Simulation summary

According to PBEsol ΔSCF on HSE06 geometries, an O atom (bonded to 3 Hf at 1.95 to 2.78 Å; 2.6 Å from the defect's centre; 7.2 Å into the amorphous HfO2 from the interface) at an O vacancy (charge +2; 5.3 Å into the amorphous HfO2 from the interface) in a stack of HfO2/Si(001) (remark: atoms' shifts narrowly missed their lab check; one small model of the interface; includes a wider rearrangement of the stack; atoms move off their sites; the defect has rebonded away from its first site) has an O 1s chemical shift due to final-state effects, relative to the same atom in the defect-free system of -0.02 eV.
According to PBEsol ΔSCF on HSE06 geometries, an O atom (bonded to 2 Si at 1.66 to 1.85 Å and 1 Ga at 1.93 Å; 4.0 Å from the defect's centre; 0.5 Å into the amorphous SiO2 from the interface) at an O vacancy (charge +2; 1.4 Å into the amorphous SiO2 from the interface) in a stack of GaN(1-100)–SiO2 interface structure (remark: atoms' shifts narrowly missed their lab check; one small model of the interface) has a final-state relaxation component of the oxygen 1s photoemission shift from the average line inside the amorphous SiO2 before the defect is introduced of -1.17 eV.
At the r²SCAN ΔSCF on r²SCAN+rVV10 geometries level, a surface O atom (bonded to 2 Zn, and to Sn of the adsorbate; 0.2 Å above the adsorbate-free surface's top heavy atom) beside the adsorbed product of the step O-H* + SnMe(NMe2)3 → O-SnMe(NMe2)2* + HNMe2 on hydroxylated wurtzite ZnO(0001), with 5.6 bridging OH per nm² (coverage 0.92 per nm²) (remark: its lab check passed, but had no case like this; the slab has an unscreened polarization field; the product may have lower forms) shows a final-state relaxation term in BE(O 1s) − BE(substrate O 1s) of -0.07 eV.